Calculated properties

## the gas-phase abstraction Zn(C2H5)2 + Cl → Zn(CH3CH)(C2H5) + HCl
CCSD(T)//ωB97X-D3(BJ) results
H(products) − H(reactants) at 298 K: -28.6 kJ mol⁻¹